DFT results

Within DFT (PBEsol), a substitutional Rh impurity at the Si site in tetragonal SiS2 (1 in 8) is found to have a total spin moment ms of the cell of 0.999 Bohr magnetons and a maximum local spin moment of 0.396 Bohr magnetons. Within DFT-LDA, Re substituting for In in corundum-type In2O3 (space group R-3c) (1 in 16) (remark: doubtful: the moment doesn't fit the electron count, so bands are partly filled on this k-mesh) is found to have a total spin moment ms of the cell of 2.939 Bohr magnetons and a maximum local spin moment of 1.354 Bohr magnetons.